[PBEsol on HSE06 geometries] 4H-SiC [#186], (Cl(C)–Sc(Si)) defect complex, 4H polytype, charge +1, spin 1/2, on the quasi-cubic site of C and the quasi-cubic site of Si, about Cs symmetry, nucleus: Si with 3 C at 1.83 to 1.84 Å, 1 Cl at 2.53 Å and 2 Si at 2.60 to 2.61 Å, with the most spin: Voronoi atomic spin population ρ = 0.288 electrons